First-principles data

Calculations on zinc-blende CdTe (space group F-43m) (+2.4% uniaxial strain along [110], other dimensions held) with Stillinger-Weber (force field) yield a strain energy of 3.004 meV per atom and a uniaxial tensile stress (negative in compression) of 1.150 GPa.